Calculated properties

| formula | space group | measured | theory | result |
|---|---|---|---|---|
| Ca2Eu2Sb2O | I4/mmm | - | DFT (PBE) | maximum local magnetic moment 6.54 Bohr magnetons; saturation magnetization 0.84 T; abs(P(E_F)) 99 %; magnetic energy difference ΔE = E_other − E_FM (lowest-energy other order) 1 meV per magnetic atom |
| tetragonal V5SiB2 | I4/mcm | - | DFT (PBE) | calculated density 5.63 g cm⁻³; E_compound − E_competing phases -38 meV per atom; cohesive energy of the solid 6.20 eV per atom; DOS at the Fermi level 0.47 per eV per atom |
| monoclinic LaNbO4 | - | density 5.906 g/cm³ (monoclinic, powder, X-ray density, XRD unit cell) | r2SCAN meta-GGA | calculated density 5.85 g cm⁻³; E_compound − E_competing phases -97 meV per atom; cohesive energy of the solid 7.05 eV per atom |
| CsFeNbSe4 | I-4 | - | r2SCAN meta-GGA | ΔH_f -0.95 eV per atom |